DFT results

r²SCAN run on Sc2Cu2Ga (P4/mbm), +1.2% uniaxial strain along [110] finished: average volume per atom = 16.9 Å³ per atom
r²SCAN run on FeCSi (C2/m), spins alternating (010) planes finished: density ρ = 5.590 g/cm³, average nearest-neighbor distance ⟨d_NN⟩ = 1.885 Å
LDA run on Al3Ir2 (P6_3/mmc), at 6 GPa finished: near-Fermi-level density of states (DOS, window half-width ≈ 0.2 eV) = 0.313 states/eV per atom
HSE run on La3Sc3P2As3Sb (Cm) finished: average volume per atom = 25.4 Å³ per atom